First-principles data

## normal spinel magnesium aluminium oxide, chromium at the magnesium position
DD-RSH-CAM results
remark: a charge may not be stable; the carriers may be the host's own; this method missed its lab check
highest stable defect charge state: 4 e

## 4H-carborundum (No. 186), zinc at the silicon position, Wyckoff 2b site, 4-fold coordinated by C, mean neighbour distance 1.89 Å
DD-RSH-CAM results
remark: a charge may not be stable
highest stable defect charge state: 1 e
lower end of the stable charge-state range: -2 e

## cubic diamond (carbon), nickel interstitial
HSE06 results
remark: a lower state may be missing; a further charge may be stable; this method missed its lab check
highest stable defect charge state: 1 e
lower end of the stable charge-state range: 0.00 e

## monoclinic hafnium(IV) oxide (No. 14), carbon interstitial
HSE06 results
remark: a further charge may be stable; a lower state may be missing; this method missed its lab check
highest stable defect charge state: 4 e
lower end of the stable charge-state range: 0.00 e

## bixbyite In2O3 (Ia-3), interstitial Zn
r2SCAN with HSE06 band edges results
remark: a further charge may be stable; a lower state may be missing
highest stable defect charge state: 2 e
lower end of the stable charge-state range: 0.00 e

## triclinic HfZrO<sub>4</sub> (hafnium zirconate) (No. 2), germanium at the zirconium position, chemically ordered alloy
HSE06 results
remark: the carriers may be the host's own; a charge may not be stable
highest stable defect charge state: 2 e

## periclase (magnesium monoxide), platinum at the magnesium position
HSE06 results
highest stable defect charge state: 2 e
lower end of the stable charge-state range: -2 e

## c-boron nitride, beryllium at the boron position
DD-RSH-CAM results
remark: a further charge may be stable; this method missed its lab check
highest stable defect charge state: 0.00 e
lower end of the stable charge-state range: -1 e

## B20 ruthenium monosilicide, carbon interstitial
DD-RSH-CAM results
remark: a lower state may be missing; a further charge may be stable; a charge may not be stable; this method missed its lab check
highest stable defect charge state: 2 e
lower end of the stable charge-state range: 0.00 e

## monoclinic ZrO2 (P21/c), Ni on Zr's site
DD-RSH-CAM results
remark: this method missed its lab check
highest stable defect charge state: 2 e
lower end of the stable charge-state range: -2 e

## zinc-blende GeSi, lanthanum at the silicon position
HSE06 results
remark: not checked against measurements
highest stable defect charge state: 1 e
lower end of the stable charge-state range: -1 e

## rhombohedral ZnInGaO<sub>4</sub> (IGZO) (No. 160), phosphorus at the indium position
r2SCAN with HSE06 band edges results
remark: a further charge may be stable
highest stable defect charge state: 2 e
lower end of the stable charge-state range: 0.00 e

## ceria (ceric oxide), hydrogen interstitial
DD-RSH-CAM results
remark: not checked against measurements
highest stable defect charge state: 1 e